V9As (P4/m) was studied in PBEsol, where its density equals 6.82 g cm⁻³ and its DOS(E_F) equals 1.27 per eV per atom.
HgPt(CN)₂ (P2₁) was studied in r2SCAN+rVV10, where its density equals 5.99 g cm⁻³, its formation energy with respect to competing phases equals 388 meV atom⁻¹ and its energy of cohesion equals 4.97 eV/atom.
Experimentally, SnO2 (P42/mnm) has a density of 6.85 g/cm³ (rutile) and a cohesive energy of 1381.1 kJ/mol (standard enthalpy of atomisation at 298 K). Within r²SCAN, rutile stannic oxide (P4₂/mnm) is found to have a density of 6.90 g cm⁻³ and an energy of cohesion of 4.85 eV/atom.
Within r²SCAN, BaBe₃O₄ (P6̄2c) is found to have a density of 4.39 g cm⁻³ and an energy of cohesion of 6.04 eV/atom.
CrTa2O6 (Immm) was studied in PBE, where its density equals 7.60 g cm⁻³, its formation energy with respect to competing phases equals 83 meV atom⁻¹ and its energy of cohesion equals 6.84 eV/atom.
Within r²SCAN, Ti₅Te₄ (I4/m) is found to have a density of 6.38 g cm⁻³ and a DOS(E_F) of 0.66 per eV per atom.
Within r²SCAN, potassium pentafluoroantimonate(III) (K₂SbF₅) (Cmcm) is found to have a density of 3.62 g cm⁻³, a formation energy with respect to competing phases of -40 meV atom⁻¹ and an energy of cohesion of 3.91 eV/atom.
K₂Tl₂Al₃F₁₃ (P2₁/m) was studied in r2SCAN+rVV10, where its density equals 4.64 g cm⁻³ and its energy of cohesion equals 4.85 eV/atom.
Li₃Y₂Ni₂Sb₃ (Imm2) (ISPIN = 1) was studied in r²SCAN, where its density equals 5.80 g cm⁻³, its energy of cohesion equals 3.74 eV/atom and its DOS(E_F) equals 0.02 per eV per atom.
Rb₂Se₂O₃ (P3̄m1) was studied in r²SCAN, where its density equals 3.76 g cm⁻³, its formation energy with respect to competing phases equals 150 meV atom⁻¹ and its energy of cohesion equals 3.36 eV/atom.
RbCuBr₃Cl (C2) was studied in r2SCAN+rVV10, where its density equals 4.01 g cm⁻³, its formation energy with respect to competing phases equals 59 meV atom⁻¹ and its energy of cohesion equals 2.74 eV/atom.
Within r2SCAN+U+rVV10, NiHPO4·3H2O (P1) is found to have a density of 2.65 g cm⁻³.
Within r2SCAN+D4, B₄H₄S₆ (P1̄) is found to have a density of 1.63 g cm⁻³ and a formation energy with respect to competing phases of 71 meV atom⁻¹.
CaMn₃GeO₈ (Cm) was studied in r²SCAN, where its density equals 4.72 g cm⁻³, its formation energy with respect to competing phases equals 27 meV atom⁻¹ and its energy of cohesion equals 5.18 eV/atom.
CaLaFeO₄ (P4/nmm) was studied in r2SCAN+U, where its density equals 5.41 g cm⁻³ and its formation energy with respect to competing phases equals 60 meV atom⁻¹.
Within r2SCAN+U, Co3Fe9O16 (P-4m2) is found to have a density of 5.12 g cm⁻³ and a formation energy with respect to competing phases of 12 meV atom⁻¹.